With r²SCAN+rVV10, we obtain for Zr₂Te₂Se [P3̄m1, trigonal] a n(Zr 4d) per atom summed over filled states of 3.1, an EF-referenced center of mass of the occupied Zr 4d partial DOS of -3.15 eV, a n(Te 5s) per atom summed over filled states of 1.8, an EF-referenced center of mass of the occupied Te 5s partial DOS of -11.27 eV, a n(Te 5p) per atom summed over filled states of 4.3 and an EF-referenced center of mass of the occupied Te 5p partial DOS of -2.82 eV.

Calculations on barium palladium ruthenium oxide (BaPdRuO₆) [P312, trigonal] with r2SCAN yield an average atomic basin volume of barium from Bader analysis of 25.6 Å3, an average atomic basin volume of palladium from Bader analysis of 11.0 Å3, an average atomic basin volume of ruthenium from Bader analysis of 9.6 Å3 and an average atomic basin volume of oxygen from Bader analysis of 14.6 Å3.